With GGA-PBE, we obtain for substitutional Ta on the Nb site (Ta_Nb) in a sheet of NbSSe (under +1% of biaxial strain in its plane, 14.3% Ta) a height between the outermost atoms of 3.232 Å, a mean distance from the doped site to its 6 nearest neighbours of 2.550 Å and a change in area per atom of 0.000 %. Calculations on Pt substituting for Ti in a sheet of TiOBr (12.5% Pt) with r²SCAN yield a height between the outermost atoms of 5.725 Å, a mean distance from the doped site to its 4 nearest neighbours of 2.717 Å and a change in area per atom of -0.464 %. Calculations on a neutral Mg-on-I antisite defect (Mg_I) in a sheet of I2Mg (36-atom cell) with GGA-PBEsol yield a height between the outermost atoms of 4.317 Å, a mean outward shift of the defect site's first shell of neighbours of -0.122 Å and a largest shift of a host atom of 0.254 Å. Calculations on a 2D form of trigonal H2NiO2 (P-3m1) (2 layers) with r²SCAN+rVV10 yield a height between the outermost atoms of 8.422 Å and a mean spacing of the layers of 4.473 Å. With GGA-PBEsol, we obtain for As substituting for Te in a sheet of TiPtSe3Te (25% As) a height between the outermost atoms of 3.494 Å, a mean distance from the doped site to its 3 nearest neighbours of 2.630 Å and a change in area per atom of -1.662 %. Calculations on a neutral Sc-site vacancy (V_Sc) in a sheet of Sc2SeTe2 (35-atom cell) with GGA-PBE yield a height between the outermost atoms of 6.705 Å, a mean outward shift of the defect site's first shell of neighbours of -0.024 Å and a largest shift of a host atom of 0.162 Å. Calculations on a neutral S-site vacancy (V_S) in a sheet of ordered GaSe0.5S0.5 (36-atom cell) with GGA-PBE yield a height between the outermost atoms of 4.943 Å, a mean outward shift of the defect site's first shell of neighbours of -0.190 Å and a largest shift of a host atom of 0.222 Å. With r²SCAN, we obtain for a neutral Nb-site vacancy (V_Nb) (next to 4 S and 3 Se) in a sheet of Nb2PdS3Se3 (27-atom cell) a height between the outermost atoms of 3.423 Å, a mean outward shift of the defect site's first shell of neighbours of 0.038 Å and a largest shift of a host atom of 1.544 Å. With GGA-PBEsol, we obtain for a neutral Zr vacancy in a sheet of ZrPI (36-atom cell) a height between the outermost atoms of 3.356 Å, a mean outward shift of the defect site's first shell of neighbours of -0.725 Å and a largest shift of a host atom of 1.893 Å. Calculations on substitutional Br on the Se site (Br_Se) in a sheet of SSeTi (8.33% Br) with GGA-PBEsol yield a height between the outermost atoms of 3.025 Å, a mean distance from the doped site to its 3 nearest neighbours of 2.665 Å and a change in area per atom of 0.357 %. Calculations on substitutional Fe on the Mo site (Fe_Mo) in a sheet of MoS2 (8.33% Fe) with LDA yield a height between the outermost atoms of 3.123 Å, a mean distance from the doped site to its 6 nearest neighbours of 2.251 Å and a change in area per atom of -0.350 %. Calculations on a neutral S-site vacancy (V_S) (site 2 of 3) in a sheet of SSeW (27-atom cell) with GGA-PBE yield a height between the outermost atoms of 3.428 Å, a mean outward shift of the defect site's first shell of neighbours of -0.037 Å and a largest shift of a host atom of 0.090 Å. With r²SCAN, we obtain for substitutional B on the P site (B_P) in a sheet of PTe2Ti2 (25% B) a height between the outermost atoms of 6.327 Å, a mean distance from the doped site to its 6 nearest neighbours of 2.352 Å and a change in area per atom of -2.645 %. With GGA-PBEsol, we obtain for a neutral Se vacancy in a sheet of NbSe2 (under +2.4% of biaxial strain in its plane, 36-atom cell) a height between the outermost atoms of 3.363 Å, a mean outward shift of the defect site's first shell of neighbours of 0.302 Å and a largest shift of a host atom of 0.794 Å. With LDA, we obtain for Pb substituting for Sb in a sheet of BiSbTe3 (under +3% of biaxial strain in its plane, 25% Pb) a height between the outermost atoms of 7.172 Å, a mean distance from the doped site to its 6 nearest neighbours of 3.167 Å and a change in area per atom of 0.000 %. With GGA-PBE, we obtain for a neutral Te-site vacancy (V_Te) (next to 3 Ge and 3 Sb) in a sheet of GeSb2SeTe3 (28-atom cell) a height between the outermost atoms of 11.17 Å, a mean outward shift of the defect site's first shell of neighbours of -0.032 Å and a largest shift of a host atom of 0.298 Å.